Calculated properties

Task: estimate the PBEsol on rescaled r2SCAN geometries result for an added hydrogen atom in amorphous Ru72B28 (in one simulation cell, at the highest saddle point of the most favorable long-range diffusion path, 1.67, 1.69 and 1.75 Å from neighboring Ru atoms, excluding zero-point energy) (remark: the same calculation in r2SCAN missed its lab check on diffusion barriers; for H in metallic glasses such barriers are mostly above the measured ones; a learned potential made the glass).
Answer: permeation activation energy (per atom, referenced to gas-phase H2) 0.59 eV and diffusion activation energy E_D 0.65 eV